dissociation of [La(C2H7O7P2)(H2O)7]²⁺ into [La(C2H6O7P2)(H2O)6]⁺, H2O and H⁺ in water, ligand, in any protonation state: 1-hydroxyethane-1,1-diphosphonate by r2SCAN-D4/SMD//B3LYP-D4 with no outer waters and a literature proton hydration energy (remark: the same calculation in ωB97M-V/SMD missed its lab check; the method's mean absolute error on like measurements is 4.0 log units) -> pKa at 25 °C -0.3
formation of neutral [Y(C4H3O6)(H2O)5] and H⁺ from the [Y(C4H4O6)(H2O)5]⁺ cation in water, ligand, in any protonation state: L-tartrate by ωB97M-V/SMD//B3LYP-D4 with 12 explicit outer waters (remark: this method missed its lab check; the method's mean absolute error on like measurements is 1.6 log units) -> pKa at 25 °C 7.6, standard Gibbs energy of reaction at 25 °C 43.6 kJ/mol
proton dissociation step [Ti(C6H5O2)(OH)(H2O)4]^2+ <=> [Ti(C6H4O2)(OH)(H2O)4]^+ + H^+ in water, ligand, in any protonation state: catecholate by PBE0-D3(BJ)/SMD//B3LYP-D4 with no outer waters and a literature proton hydration energy (remark: the same calculation in ωB97M-V/SMD missed its lab check; the method's mean absolute error on like measurements is 4.1 log units) -> pKa at 25 °C -2.1
proton dissociation step [Sr(NH2OH)(H2O)7]^2+ <=> [Sr(NH2OH)(OH)(H2O)6]^+ + H^+ in water, ligand, in any protonation state: hydroxylamine by PBE0-D3(BJ)/SMD//B3LYP-D4 with no outer waters and a literature proton hydration energy (remark: the same calculation in ωB97M-V/SMD missed its lab check; the method's mean absolute error on like measurements is 4.1 log units) -> pKa at 25 °C 14.1